Simulation summary

At the r2SCAN level, asymmetric high-angle grain boundary in bcc Mo, Σ33 (-2 -13 5)/(-3 -3 2), 33.6°, with interstitial O impurity (site ranked 86 of 90 from the most stable by a learned potential, 0.72 solute atoms per nm²) (remark: not checked against measurements) shows a solute segregation energy with respect to the most stable solute site in bulk Mo (negative for attraction) of -0.54 eV.